Zn₇CdS₆Te₂ (space group #156)
functional: DFT (r2SCAN)
remark: doubtful: it includes the strain energy of another functional's geometry
formation energy: -0.81 eV per atom

bismuth iron oxide (space group #160)
functional: TPSS
remark: doubtful: it includes the strain energy of another functional's geometry
formation energy: -1.16 eV per atom